Calculated properties

## hydroxylated m-ZrO2(001) slab with 7.5 bridge-bonded OH per nm² of surface, surface O atom (bonded to 2 Zr, and to Hf of the adsorbate; 0.1 Å below the adsorbate-free surface's top heavy atom; one of 2 alike) beside the adsorbed product of the step O-H* + O-Hf(NEtMe)3* → (O)2Hf(NEtMe)2* + HNEtMe (earlier: Hf(NEtMe)4 binds at O-H and loses NEtMe as HNEtMe), at a coverage of 0.93/nm²
r²SCAN ΔSCF on r²SCAN+rVV10 geometries results
remark: its lab check passed, but had no case like this; the product may have lower forms
core-level O 1s binding energy (from the vacuum level of the adsorbate-free surface, calibrated to one measured line): 534.82 eV
core-level O 1s binding-energy shift (relative to the substrate's own line): -0.20 eV
initial-state part of the O 1s shift (relative to the substrate's own line): -0.32 eV
final-state (screening) part of the O 1s shift (relative to the substrate's own line): 0.12 eV

## pristine (001) facet of m-HfO2, surface O atom (bonded to 2 Hf, and to Si of the adsorbate; level with the adsorbate-free surface's top heavy atom) beside reacted Si2H6 (split into H5Si2 (on Hf and O) and H (on Hf)), at a coverage of 0.95/nm²
HSE06 ΔSCF on r²SCAN+rVV10 geometries results
remark: its lab check passed, but had no case like this; the surface is metastable, as it has a lower form; other products may be lower
core-level O 1s binding energy (from the vacuum level of the adsorbate-free surface, calibrated to one measured line): 537.28 eV
core-level O 1s binding-energy shift (relative to the substrate's own line): 1.23 eV

## pristine (0001) facet of α-phase Al2O3, O atom (in C11H10Co2O5; bonded to C; one of 5 alike) of the adsorbed product of the step CCTBA → CO* + C11H10Co2O5* (CCTBA dissociates at its Co-C bond), at a coverage of 0.73/nm²
PBEsol ΔSCF on r²SCAN+rVV10 geometries results
remark: its lab check passed, but had no case like this; the product may have lower forms; less sure, as electrons probably drifted into a level that the hole pulls down
core-level O 1s binding energy (from the vacuum level of the adsorbate-free surface, calibrated to one measured line): 538.32 eV
core-level O 1s binding-energy shift (relative to the substrate's own line): 2.86 eV

## α-cristobalite SiO2(101) bearing 4.9 Si-H bonds per nm², O atom (in HO2; bonded to H and O; donating an H bond to O) of reacted O3 (split into OH (with H from the slab, on Si) and HO2 (with H from the slab, on Si)), at a coverage of 0.61/nm²
r²SCAN ΔSCF on r²SCAN+rVV10 geometries results
remark: its lab check passed, but had no case like this; other products may be lower; less sure, as electrons probably drifted into a level that the hole pulls down
core-level O 1s binding energy (from the vacuum level of the adsorbate-free surface, calibrated to one measured line): 539.35 eV
core-level O 1s binding-energy shift (relative to the substrate's own line): 1.62 eV
final-state (screening) part of the O 1s shift (relative to the substrate's own line): 0.25 eV

## clean Pd(111), O atom (bonded to H and C) of intact adsorbed acetic acid, at a coverage of 0.95/nm²
PBEsol ΔSCF on r²SCAN+rVV10 geometries results
core-level O 1s binding energy (from the Fermi level, calibrated to one measured line): 532.86 eV

## H-terminated Ge(100)-(2×1) (one H per dimer atom), O atom (in HO3Ru; bonded to Ru) of reacted RuO4 (split into GeHO3Ru (with GeH from the slab, on Ge) and O (on Ge)), at a coverage of 0.78/nm²
HSE06 ΔSCF on r²SCAN+rVV10 geometries results
remark: its lab check passed, but had no case like this; other products may be lower; less sure, as electrons probably drifted into a level that the hole pulls down
core-level O 1s binding energy (from the vacuum level of the adsorbate-free surface, calibrated to one measured line): 535.10 eV

## bare Co(0001), O atom (in ClMoO2; bonded to Mo, and to Co of the surface) of the adsorbed product of the step MoO2Cl2 → MoO2Cl* + Cl*, coverage 1.19 per nm²
r²SCAN ΔSCF on r²SCAN+rVV10 geometries results
remark: its lab check passed, but had no case like this; the product may have lower forms
core-level O 1s binding energy (from the Fermi level, calibrated to one measured line): 530.02 eV

## amorphous Si2N2O slab with 1.7 NH2/nm², 3.4 OH/nm² and 3.4 NH/nm² on its surface, surface O atom (bonded to Si, and to Hf of the adsorbate; accepting an H bond from N; 0.3 Å below the adsorbate-free surface's top heavy atom) beside intact adsorbed HfI4, at a coverage of 0.85/nm²
PBEsol ΔSCF on r²SCAN+rVV10 geometries results
remark: its lab check passed, but had no case like this; one small patch, and a learned potential made the glass; the surface is metastable, as it has a lower form; a bond of the surface opens
core-level O 1s binding energy (from the vacuum level of the adsorbate-free surface, calibrated to one measured line): 535.41 eV
core-level O 1s binding-energy shift (relative to the substrate's own line): -0.94 eV

## clean cubic TaN(100) in a distorted geometry, O atom (bonded to C, and to Ta of the surface; O-C 1.28 Å, O-surface Ta 2.11 Å; one of 2 alike) of intact adsorbed W(CO)6, at a coverage of 0.65/nm²
RPBE ΔSCF on r²SCAN+rVV10 geometries results
remark: its lab check passed, but had no case like this; the thin slab distorts; the surface is metastable, as it has a lower form; a lower magnetic state wasn't used; the slab is probably too thin, so it may be 0.4 eV off
core-level O 1s binding energy (from the Fermi level, calibrated to one measured line): 531.66 eV

## clean Ir(111), O atom (bonded to C and Ti) of intact adsorbed Ti(OMe)4, at a coverage of 0.98/nm²
PBEsol ΔSCF on r²SCAN+rVV10 geometries results
remark: its lab check passed, but had no case like this
core-level O 1s binding energy (from the Fermi level, calibrated to one measured line): 530.99 eV

## hydroxylated hexagonal La2O3(0001), with 10.0 OH per nm², O atom (in CHO2; bonded to C, and to La of the surface; accepting an H bond from O) of the adsorbed product of the step OH* + HCOOH → O2CH* + H2O, coverage 0.83 per nm²
PBEsol ΔSCF on r²SCAN+rVV10 geometries results
remark: its lab check passed, but had no case like this; one of several forms of this termination; the surface is metastable, as it has a lower form; the product may have lower forms; a little less sure, as it converged slowly
core-level O 1s binding energy (from the vacuum level of the adsorbate-free surface, calibrated to one measured line): 535.94 eV

## TiN(111), with a full layer of O in the places of the next N, and H on one O in three, surface O atom (bonded to 3 Ti, and to In of the adsorbate; level with the adsorbate-free surface's top heavy atom; one of 2 alike) beside the adsorbed product of the step O-H* + InMe3 → O-InMe2* + CH4, coverage 1.08 per nm²
PBEsol ΔSCF on r²SCAN+rVV10 geometries results
remark: its lab check passed, but had no case like this; an idealized termination; the product may have lower forms
core-level O 1s binding energy (from the Fermi level, calibrated to one measured line): 530.64 eV